ωB97X-D3(BJ) run on the product complex of the gas-phase ligand exchange WH3Cl2 + AlH3 → WH4Cl + AlH2Cl, doublet finished: Al–Cl distance (bond formed in the reaction) = 2.11 Å, Mayer bond order for the aluminum–chlorine bond established in the course of the reaction = 1.15
ωB97X-D3(BJ) run on the transition state of the gas-phase ligand exchange Ti(N(CH3)2)2Cl2 + Al(CH3)3 → Ti(N(CH3)2)2(CH3)Cl + Al(CH3)2Cl, singlet path, step 1 of 2 finished: Al–Cl distance (bond formed in the reaction) = 2.25 Å, Mayer bond order for the aluminum–chlorine bond established in the course of the reaction = 0.62
ωB97X-D3(BJ) run on RuCl₄ + AlI₃ → RuCl₃I + AlClI₂ ligand-exchange transition state in the gas phase, singlet pathway, elementary step 2 of 2 finished: Al–Cl distance (bond formed in the reaction) = 2.10 Å, Mayer bond order for the aluminum–chlorine bond established in the course of the reaction = 1.14
ωB97X-D3(BJ) run on the product complex of the gas-phase ligand exchange Ta(CH3)4Cl + Al(CH3)3 → Ta(CH3)5 + Al(CH3)2Cl, singlet finished: Al–Cl distance (bond formed in the reaction) = 2.27 Å, Mayer bond order for the aluminum–chlorine bond established in the course of the reaction = 0.60
ωB97X-D3(BJ) run on reaction of Al(CH₃)₂Cl with CH₃CH₂OH to form Al(CH₃CH₂O)(CH₃)₂ and HCl in the gas phase finished: first reactant's reacting Al–Cl bond length = 2.11 Å, Mayer bond order of the first reactant's reacting aluminum–chlorine bond = 1.14, Al Hirshfeld charge (first reactant) = 0.58 e, separation between the H and O atoms of the second reactant's reacting bond = 0.96 Å, Mayer bond order (MBO) of the reactive H–O bond in the second reactant = 0.98
ωB97X-D3(BJ) run on gas-phase WH(O)₂Cl···AlH₃ adduct formed prior to ligand exchange to WH₂(O)₂ and AlH₂Cl, in the singlet electronic state finished: Al–Cl distance (bond formed in the reaction) = 3.95 Å, Mayer bond order for the aluminum–chlorine bond established in the course of the reaction = 0.00